Calculated properties

Calculations on a shorted BaTiO3-based FeCAP (P4mm phase, (001) orientation) with Pt(001) electrodes (17 cation planes thick, ending in TiO2, fcc Pt strained to fit the film, abrupt single-domain model, with Nb in place of all the outermost cations at its top interface, polarized toward the top interface, reached by spontaneous reversal from the opposite polarity) with PBEsol on r2SCAN+rVV10 geometries (remark: not checked against measurements) yield an Ez in the film (+z along the out-of-plane polarization) of 0.6 MV/cm.

Calculations on a short-circuited Mo(110)/Hf0.5Zr0.5O2(001)/Mo(110) capacitor with a polar Pca2_1 film (8 cation planes thick, ordered alloy, bcc Mo strained to fit the film, abrupt single-domain model, polarization counted from cubic fluorite, with Zr in place of all the outermost cations at its top interface, polarized toward the top interface) with TASK on r2SCAN+rVV10 geometries (remark: not checked against measurements) yield an Ez in the film (+z along the out-of-plane polarization) of 3.2 MV/cm.

With PBEsol on r2SCAN+rVV10 geometries, we obtain for a short-circuited Mo(110)/ZrO2(001)/Mo(110) capacitor with a polar Pca2_1 film (8 cation planes thick, bcc Mo strained to fit the film, abrupt single-domain model, polarization counted from cubic fluorite, with 1/2 N added for each outermost cation at its top interface, polarized toward the top interface) (remark: not checked against measurements) an Ez in the film (+z along the out-of-plane polarization) of -2.5 MV/cm.

Calculations on a shorted metal-ferroelectric-metal structure of Pca2_1 ZrO2(001) with Ti-terminated TiN(111) as top and bottom electrodes (8 cation planes thick, rock-salt TiN strained to fit the film, abrupt single-domain model, polarization counted from cubic fluorite, with 1/2 O removed and 1/2 N added for each outermost cation at its top interface, polarized away from the top interface) with PBEsol on r2SCAN+rVV10 geometries (remark: not checked against measurements; a band edge is near the Fermi level in r2SCAN+rVV10, so carriers may spill into the film) yield an Ez in the film (+z along the out-of-plane polarization) of -3.3 MV/cm.